First-principles data

tetragonal RuAl$_2$ in #139 by DFT (LDA) → lowest Γ-point phonon frequency excluding acoustic modes (imaginary reported as negative) 255.0 cm⁻¹
rhombohedral AuAgF$_6$ in #148 by DFT (r2SCAN) → lowest Γ-point phonon frequency excluding acoustic modes (imaginary reported as negative) 45.60 cm⁻¹